## ordered AlAs0.5Sb0.5 (C222)
PBEsol results
lowest ω_opt(Γ) (< 0 if imaginary): 66.86 cm^-1

## zinc-blende indium monophosphide (F-43m), -1% biaxial strain in the (001) plane
GFN1-xTB (tight binding) results
lowest ω_opt(Γ) (< 0 if imaginary): 336.7 cm^-1

## Ti2CoAl (P4/mmm)
PET-OMat-S (machine-learned potential) results
lowest ω_opt(Γ) (< 0 if imaginary): 139.3 cm^-1

## tantalum(III) nitride (P63/mmc)
LDA results
lowest ω_opt(Γ) (< 0 if imaginary): 126.1 cm^-1

## ordered W0.5Mo0.5O3 (P4mm)
PET-OMAD-S (machine-learned potential) results
lowest ω_opt(Γ) (< 0 if imaginary): -161.9 cm^-1

## KO6ScZr2 (Amm2)
SevenNet-l3i5 (machine-learned potential) results
lowest ω_opt(Γ) (< 0 if imaginary): -39.84 cm^-1

## Ca3SbN (Pm-3m), -1% uniaxial strain along [110]
PET-OMat-S (machine-learned potential) results
lowest ω_opt(Γ) (< 0 if imaginary): 103.6 cm^-1

## ordered Cd0.5Zn0.5S (P-4m2), -4.5% uniaxial strain along [100], other dimensions held
PBE results
lowest ω_opt(Γ) (< 0 if imaginary): 61.79 cm^-1